[r²SCAN+rVV10] freestanding Hf0.5Zr0.5O2 membrane with (101) faces and 8 cation layers, derived from the polar oIII polymorph (Pca2_1), polar axis c, Hf and Zr in alternate planes, at -3% biaxial strain, with 1 × (OH⁻ added on the positive face and H⁺ added on the negative face) per 35 Å² cell (remark: not checked against measurements): mean bond length in cation plane 7 from the P+ surface = 2.109 Å, mean bond length in cation plane 8 from the P+ surface = 2.061 Å
[r²SCAN+rVV10] a free-standing (001) film of 7 cation layers cut from polar orthorhombic (Pca21) ZrO2, polar axis c, bare, faces named by its polarization as cut (remark: not checked against measurements; the film left that phase as it relaxed, and what it became depends on the search): mean bond length in cation plane 7 from the P+ surface = 2.066 Å
[r²SCAN+rVV10] freestanding HfO2 membrane with (011) faces and 12 cation layers, derived from the polar oIII polymorph (Pca2_1), spontaneous polarization along c, positive termination gains 1 F⁻ and negative termination has 1 O swapped for F, both per 37 Å² (remark: not checked against measurements): mean bond length in cation plane 7 from the P+ surface = 2.131 Å, mean bond length in cation plane 8 from the P+ surface = 2.131 Å, mean bond length in cation plane 9 from the P+ surface = 2.130 Å, mean bond length in cation plane 10 from the P+ surface = 2.129 Å, mean bond length in cation plane 11 from the P+ surface = 2.133 Å, mean bond length in cation plane 12 from the P+ surface = 2.073 Å